W2GeSi3 in Cmmm, orthorhombic, (010) facet, 11.9 Å slab
functional: PBEsol
⟨dNN⟩: 2.572 Å
z_max − z_min of the slab's atomic positions: 11.15 Å
closest atom–atom distance: 2.465 Å